DFT results

Formula	Space group	Functional	Result	measured
Ni7Te4	P-4m2	DFT (r2SCAN)	incompressibility 121 GPa	-
CsHg2AlTe4	I-42d	DFT-PBE	heat of formation -0.48 eV atom⁻¹	-
MgCuP	Pnma	DFT (r2SCAN)	volumetric mass density 4.48 g/cm^3; formation energy with respect to competing phases -13 meV per atom; cohesive energy (E_coh) 3.51 eV atom⁻¹	-
Ca2YTaO6	P2_1/c	hybrid DFT (HSE06)	theoretical E_gap 5.72 eV	-
Ba2EuI6	R-3	DFT-PBE	heat of formation -1.75 eV atom⁻¹	-
CaAlOsO5	C2/c	r2SCAN+rVV10	heat of formation -2.44 eV atom⁻¹	-
Li10Zn7Pb3	C2	DFT (r2SCAN)	magnetization M 0.00 μ_B/atom	-
NaSbO3	Fddd	hybrid DFT (HSE06)	theoretical minimum direct energy gap 4.28 eV	NaSbO3 (ilmenite, R-3): band gap = 3.6 eV